| formula | system | functional | remark | result |
|---|---|---|---|---|
| H transfer to the surface, SiHOC(CH3)(CHC(CH3)(O))* → SiOC(CH3)(CHC(CH3)(O))* + H*, on Ru(0001) | - | harmonic transition-state theory on r2SCAN+rVV10//rev-vdW-DF2 | the same calculation in rev-vdW-DF2 missed its lab check on barriers | log10 of the forward rate constant in s⁻¹ (200 °C) 12.1; log10 of the forward rate constant in s⁻¹ (300 °C) 12.3; log10 of the forward rate constant in s⁻¹ (400 °C) 12.5; log10 of the backward rate constant in s⁻¹ (300 °C, per site at unit coverages) 10.4 |
| bare (100) face of TiN | reaction OctPO3H2 → C8H18O3P* + H* (by O-H scission, with the H going to the surface's N; OctPO3H2 = octylphosphonic acid), surface cell area 1.78 nm², p = 10 Pa | transition-state theory on r2SCAN+rVV10 | this method missed its lab check on sticking probabilities; crowded by its periodic images; no saddle was found; the adsorbed molecule has all but reacted | log10 of the forward rate per site in s⁻¹, ignoring the reverse reaction (250 °C) 4.2 |
| neutral S atom interacting with a neutral Re atom in vacuum | state: lowest found, energy reference: free atoms | scalar-relativistic Hartree-Fock | not checked against measurements; lacks spin-orbit coupling, which matters here | interaction energy (1 Å apart) 131.4 eV; interaction energy (1.1 Å apart) 84.42 eV; interaction energy (1.2 Å apart) 54.77 eV; interaction energy (1.3 Å apart) 34.72 eV; interaction energy (1.4 Å apart) 21.81 eV; interaction energy (1.5 Å apart) 13.31 eV |
| gaseous SnCl4(NH3) | name: amminetetrachlorotin | ωB97X-D3(BJ) | - | Sn-Cl distance (center to ligand) 2.317 Å; Sn-N distance 2.337 Å; smallest Cl-Sn-Cl angle 98 degrees; largest Cl-Sn-Cl angle 118 degrees; smallest Cl-Sn-N angle 82 degrees; largest Cl-Sn-N angle 180 degrees |